transition-state theory on rev-vdW-DF2//r²SCAN+rVV10 gives the reaction O-H* + MoCl5 → O-MoCl4* + HCl at a full inhibitor layer of aniline (bound by aniline + OH* → C6H6N* + H2O; 4.5 per nm²), less one molecule per cell, on amorphous Al2O3 with 7.2 OH/nm² (1.11 nm² supercell, gas pressure 10 Pa) (remark: not checked against measurements; a surface atom is drawn up, over an unknown barrier; an unconfirmed saddle; one patch of a glass that a learned potential made; the slab has a lower form; with estimated vibrations) a log10[k(400 °C)/s⁻¹] for the adsorbed precursor state reacting of -4.1. PBE0-D3(BJ)//ωB97X-D3(BJ) predicts that the gas-phase ion-pair dissociation e⁻ + NbCl4(NCO) → NbCl3(NCO)⁺ + Cl⁻ + e⁻ (remark: not checked against measurements) has a thermodynamic energy threshold E_thr at 0 K of 7.02 eV. HISS gives a Si dangling bond (backed by two Si and one Ge, a model of the Pb1 centre) near the interface of SiO2/Si0.75Ge0.25(001) strained to Si (1.0 Å into the Si0.75Ge0.25 from interface 1, total charge 0, reaction: Si-H + H2O → Si-OH + H2) (remark: one path at one site in one model; the products have a lower arrangement; not checked against measurements) an E_FS relative to isolated neutral passivated site + H2O(g) of 0.59 eV. hybrid DFT (HSE06) gives the As_{Pb} defect in macedonite (TiPbO3) (remark: this method missed its lab check on levels) a no-phonon line energy for hole trapping by the defect in charge state 0 of 2.77 eV, an E_rel (h⁺ capture at q = 0) of 0.90 eV, a ⟨ħω⟩ (h⁺ capture, initial q = 0) of 76 meV, a lower limit of the Huang-Rhys parameter for hole capture at q = 0 of 11.9, a classical hole capture barrier (q = 0) of 0.97 eV and a vertical emission energy for radiative hole capture by the 0 state of 1.87 eV. DD-PBE0 on HSE06 geometries gives the H_{i}–Ti_{Si} center in beta-Si3N4 [No. 176] (spin-1/2 center with charge -2, near-Cs symmetry) a total hydrogen spin population of 0.01 electrons, a total nitrogen spin population of 0.10 electrons, a total silicon spin population of 0.05 electrons and a total titanium spin population of 0.84 electrons. r²SCAN+rVV10 gives the reaction O-H* + SiMe3(OMe) → O-SiMe3* + MeOH (first ligand exchange) on silanol-terminated SiO2(101) in the α-cristobalite structure, α_OH = 4.9 OH/nm² (single silanols only) (A = 1.63 nm² per surface cell) a d(Si-O) of the new bond, product of 1.67 Å. PBE0-D3(BJ)//ωB97X-D3(BJ) predicts that the gas-phase dissociation V(NEtMe)2 → V(NEtMe) + NEtMe (remark: not checked against measurements) has a dissociation energy at 0 K of 3.07 eV. ωB97M-V//r²SCAN+rVV10 with a CCSD(T) cluster correction gives the reaction N-H* + Si2H6 → N-SiH2(SiH3)* + H2 on amorphous Si2N2O with 1.7 NH2, 3.4 OH and 3.4 NH per nm² (1.18 nm² cell) (remark: not checked against measurements; its edge-sharing tetrahedra may be unusually reactive; one patch of a glass that a learned potential made; the slab has a lower form) a reaction energy from the separated reactants to the adsorbed products of -0.47 eV and a net reaction energy with reactants and products at infinite separation of -0.48 eV. DFT (r2SCAN) gives an O atom (bonded to 1 In, 1 Ga and 1 Zn; 3.79 Å from the defect) at an O vacancy (charge 0; the missing O was bonded to 2 In, 1 Ga and 1 Zn; nearest metals Ga at 1.4 Å, Zn at 1.6 Å, In at 2.5 Å, In at 2.9 Å and Ga at 3.1 Å) in a-InGaZnO4 at a low density of 5.53 g/cm³ (remark: not checked against measurements; a learned potential made the glass; with the core hole its sign may differ) an initial-state O 1s core-level binding energy shift relative to the O average in the defect-free film of -0.22 eV and an initial-state ΔBE(O 1s) vs. the same atom without the defect of -0.04 eV. r²SCAN+rVV10 gives one CO molecule in SiOCN glass (H atomic fraction 11%, model stoichiometry Si40O40N18C10H14) (static geometry at the minimum-energy site of one simulation cell, centre 3.09 Å from the closest atom of the guest-free glass, closest contact C···H = 2.60 Å) (remark: the glass is a bond-switching model; for the intact gas, which may also react with the glass) a highest harmonic frequency from the guest-only partial Hessian of 2200 cm⁻¹, a 2nd highest harmonic frequency of the guest (host atoms fixed) of 130 cm⁻¹, a 3rd largest harmonic wavenumber of the guest species with the host immobilized of 120 cm⁻¹, a 4th highest harmonic frequency from the guest-only partial Hessian of 90 cm⁻¹, a 5th highest harmonic frequency from the guest-only partial Hessian of 70 cm⁻¹ and a 6th highest harmonic frequency from the guest-only partial Hessian of 70 cm⁻¹. HSE06-D3(BJ) on r²SCAN+rVV10 geometries gives a single Se atom on a freestanding 1H-WS2 monolayer with one S vacancy in the top surface (permeation TS) (remark: bonds of the sheet break open; the guest pulls one of the sheet's atoms from its place) a computed gap between the highest occupied and lowest unoccupied states at Γ for a sheet supercell of 80 atoms of 0.87 eV. rev-vdW-DF2 gives As replacing one Rh atom at a depth of 0.8 Å in Si-terminated RhSi(011) (MnP structure) (lattice parameters b < a < c, As moves off the lattice site on relaxation) (remark: this method missed its lab check on pure metals; metastable, as the impurity lies lower away from the site; reference state: a whole plane shifted sideways, so it may depend on the slab's size) a segregation energy relative to the equivalent site 3.3 Å below the surface (negative if this site is favored) of -1.21 eV. B2GP-PLYP-D3(BJ)//ωB97X-D3(BJ) predicts that the gas-phase ion-pair formation e⁻ + InCl3(CO) → InCl2(CO)⁺ + Cl⁻ + e⁻ (remark: not checked against measurements) has a thermodynamic energy threshold E_thr at 0 K of 7.89 eV. r²SCAN+rVV10 predicts that a surface Hf atom (bonded to 7 O, and to O of the adsorbate; 1.8 Å below the adsorbate-free surface's top heavy atom) beside adsorbed atomic O on hydroxylated monoclinic HfO2(-111) surface (2.3 terminal OH/nm², 2.3 bridging OH/nm²) (surface coverage 0.76 nm⁻²) has a smallest bond length d(Hf–O) of 2.04 Å, a Hf-O bond length (max) of 2.42 Å and a bond length between surface Hf and adsorbate O of 2.33 Å. rev-vdW-DF2//r²SCAN+rVV10 predicts that the reaction CF3C2H4SH → C3H4F3S* + H* (by C-H scission) on clean Mo(110) (A = 1.12 nm² per cell) (remark: r2SCAN+rVV10 missed its lab check on barriers) has an activation energy from the adsorbed state of 0.65 eV and an E_TS relative to the separated reactants of -1.06 eV. RPBE + defect scattering theory gives the F_{i} defect in cubic AlNi [No. 221] (remark: not checked against measurements) a specific residual resistivity (dilute limit) of 8.04 μΩ cm per at.%. r²SCAN+rVV10 with PBEsol's Born charges and ε∞ gives RP Ca3Zr2O7 (stress-free, space group Cmc21, the ideal Ruddlesden-Popper cell's axes a ≤ b, single domain at 0 K and fixed strain) (remark: not checked against measurements) a differential permittivity along b averaged over fields from −1 to +1 MV/cm of 25.2, an induced polarization along b at 1 MV/cm (stiffer sense) of 2.12 μC/cm², a b-axis energy storage density (ESD) at 1 MV/cm in the stiffer sense of 1.05 J/cm³, a change in polarization on applying 1 MV/cm along the softer of the ±b directions of 2.17 μC/cm² and a dielectric energy density at 1 MV/cm applied in the more easily polarised sense of the b axis of 1.09 J/cm³. r²SCAN+rVV10 predicts that polar orthorhombic (Pca21) Hf0.5Zr0.5O2 with Si on 6.25% of the cation sites ((111) film at -1% biaxial strain, one quasi-random Hf15Zr15Si2O64 cell, uniform polarization reversal through the tetragonal structure) (remark: not checked against measurements; the path passes a structure below both polar states; the tetragonal structure is distorted) has a ferroelectric switching barrier of 19.6 meV per formula unit. DFT (r2SCAN) predicts that Cu diffusion by exchange with a vacancy in cubic NbC [No. 225] (substitutional on the Nb site, paired with V_Nb) has a Bader atomic charge of copper in the transition-state configuration of 0.52 e, a magnetic moment of Cu at the transition state of 0.0 μ_B, a transition-state relaxation volume of 3.1 Å3 and a shortest Cu-C interatomic distance at the saddle point of 1.96 Å. HSE06 on r²SCAN geometries predicts that an O atom (bonded to 3 In and 1 Ga; 3.70 Å from the defect) at an O vacancy (charge 0; the missing O was bonded to 4 In; nearest metals In at 1.8 Å, In at 2.2 Å, In at 2.3 Å, In at 2.4 Å and Ga at 3.6 Å) in amorphous ternary oxide containing indium and gallium in a mole ratio of 3 to 1 (remark: such values missed their lab check; a learned potential made the glass) has an oxygen-17 quadrupolar coupling C_Q of 2.82 MHz. HSE06 (partly with r²SCAN force constants) + T-matrix and Boltzmann transport predicts that the As_{O} defect in alpha-Ga2O3 [No. 167] (direction-averaged, q = -1, n_def = 1e20 cm⁻³, carrier-phonon scattering not included) (remark: the same calculation in r2SCAN missed its lab check on dopants that give free carriers; the defect's scattering is probably a little low) has a 200 K lattice thermal conductivity of 14.7 W/(m K), a 400 K lattice thermal conductivity of 8.09 W/(m K) and a 600 K lattice thermal conductivity of 5.80 W/(m K). TASK on r²SCAN geometries gives Si (Fd-3m) with N on 3.12% of the Si sites (1.5×10²¹ cm⁻³) (periodic array of neutral dopants, at the undoped r2SCAN lattice, site symmetry 3m, no spin-orbit coupling) (remark: not checked against measurements; another form is close in energy, and other methods may prefer it) a ΔE_VBM (doped minus undoped, host cores aligned) of -0.073 eV, a spectral weight retained by the valence band edge of 80 %, a N character at the top of the valence band of 3.5 %, a VB edge exchange splitting (minority spin minus majority spin) of -0.034 eV, an E_C(doped) − E_C(undoped) with the host cores aligned of -0.022 eV and a Bloch character retained by the conduction band edge of 52 %. ωB97M-V//ωB97X-D3(BJ) predicts that the gas-phase dissociative electron attachment e⁻ + NSi2H6 → SiH3N⁻ + SiH3 (parent molecule: disilylaminyl radical) (remark: not checked against measurements) has a thermodynamic energy threshold E_thr at 0 K of 2.47 eV. DFT (LDA) gives wurtzite Al0.67Sc0.33N with 2.08% of the anions replaced by As (stress-free, Al32Sc16N47As SQS supercell, one configuration) a longitudinal wave velocity along the c axis at constant electric displacement of 8.53 km/s.